compound & case & theory & remark & result \\
\hline
hydroxylated m-HfO2(-111) with terminal and bridging OH coverages of 2.3 and 2.3 nm⁻² & surface O atom (bonded to 3 Hf, and to Si of the adsorbate; 1.3 Å below the adsorbate-free surface's top heavy atom) beside the adsorbed product of the step O-H* + Si(nPr)(OMe)3 → O-Si(nPr)(OMe)2* + MeOH, coverage 0.76 × 10¹⁴ cm⁻² & HSE06 ΔSCF on r²SCAN+rVV10 geometries & its lab check passed, but had no case like this; the product may have lower forms & O 1s XPS peak position on a binding-energy scale zeroed at the adsorbate-free surface's vacuum level and calibrated with one measured line 535.42 eV; O 1s relative binding energy (substrate line set to zero) 0.22 eV \\
α-quartz SiO2(0001) with a geminal silanol density of 9.7 nm⁻² & O atom (bonded to O and Si of the surface) of adsorbed atomic O, coverage 0.70 × 10¹⁴ cm⁻² & HSE06 ΔSCF on r²SCAN+rVV10 geometries & its lab check passed, but had no case like this; at best metastable, as a reacted form is lower; a bond of the surface opens; less sure, as electrons probably drifted into a level that the hole pulls down & O 1s XPS peak position on a binding-energy scale zeroed at the adsorbate-free surface's vacuum level and calibrated with one measured line 539.10 eV; O 1s relative binding energy (substrate line set to zero) 1.11 eV \\
bare α-Al2O3(0001) & surface O atom (bonded to 2 Al, and to Si of the adsorbate; 0.2 Å above the adsorbate-free surface's top heavy atom) beside intact adsorbed trisilylamine, coverage 0.73 per nm² & PBEsol ΔSCF on r²SCAN+rVV10 geometries & its lab check passed, but had no case like this; at best metastable, as a reacted form is lower & O 1s XPS peak position on a binding-energy scale zeroed at the adsorbate-free surface's vacuum level and calibrated with one measured line 537.13 eV; O 1s relative binding energy (substrate line set to zero) 1.67 eV \\
HfO2/In-terminated InAs(001) & mean line of the regular O atoms inside the amorphous HfO2 in a stack & PBEsol ΔSCF on HSE06 geometries & one small model of the interface & O 1s binding energy relative to the InAs VBM, calibrated to one measured peak 530.26 eV \\